First-principles data

According to r²SCAN, cubic CrCu3Te4 (P-43m, no. 215) has a mass per unit volume of 5.995 g/cm3, an average distance from each atom to its closest neighbor of 2.569 Å, an a of 5.931 Å and a mean bond length at the Te site for 4-fold coordination of 2.569 Å.

At the r²SCAN level, tetragonal Ca2La4Sn2PN (I4/mmm, no. 139) shows a mass per unit volume of 5.220 g/cm3, an average distance from each atom to its closest neighbor of 2.754 Å, an a of 7.555 Å, a lattice parameter c of 10.23 Å and an avg. NN distance at the P site (6 neighbors) of 2.764 Å.

At the r²SCAN level, RbCuSeTe2 (C2/c) shows a mass per unit volume of 5.294 g/cm3, an average distance from each atom to its closest neighbor of 2.763 Å, an a of 7.345 Å, a cell length b of 10.77 Å, a lattice parameter c of 7.858 Å and a cell angle beta (conventional cell) of 102.8 °.

According to r²SCAN, rhombohedral Ca2Mg3Al (R-3m, no. 166) has a mass per unit volume of 1.903 g/cm3, an average distance from each atom to its closest neighbor of 3.195 Å, an a of 6.047 Å, a lattice parameter c of 14.89 Å and an avg. NN distance at the Al site (6 neighbors) of 3.034 Å.

At the r²SCAN level, tetragonal Hf2VAu (P4/mmm, no. 123) shows a mass per unit volume of 13.64 g/cm3, an average distance from each atom to its closest neighbor of 2.850 Å, an a of 3.283 Å, a lattice parameter c of 6.833 Å and an avg. NN distance at the Hf site (14 neighbors) of 3.074 Å.

According to r²SCAN, cubic TiFeCuIn (F-43m, no. 216) (remark: not the ground state; doubtful) has a mass per unit volume of 7.777 g/cm3, an average distance from each atom to its closest neighbor of 2.694 Å, an a of 6.222 Å and an avg. NN distance at the Fe site (8 neighbors) of 2.694 Å.

At the r²SCAN level, orthorhombic NaLi2F3 (Immm, no. 71) shows a mass per unit volume of 2.660 g/cm3, an average distance from each atom to its closest neighbor of 1.969 Å, an a of 3.024 Å, a cell length b of 3.938 Å, a lattice parameter c of 9.841 Å and an avg. NN distance at the Na site (22 neighbors) of 2.902 Å.

According to PBEsol, tetragonal Zn4Cu4As3P (I4mm, no. 107) has a mass per unit volume of 7.199 g/cm3, an average distance from each atom to its closest neighbor of 2.432 Å, an a of 5.581 Å, a lattice parameter c of 11.43 Å and an avg. NN distance at the Zn site (9 neighbors) of 2.680 Å.